| formula | space group | functional | percent change of axes for 1 percent of volume (a) | percent change of axes for 1 percent of volume (b) | percent change of axes for 1 percent of volume (c) |
|---|---|---|---|---|---|
| La4O4Se3 | Amm2, orthorhombic | r²SCAN | 0.35 | 0.22 | 0.43 |
| perovskite gadolinium scandate | - | r²SCAN | 0.25 | 0.44 | 0.31 |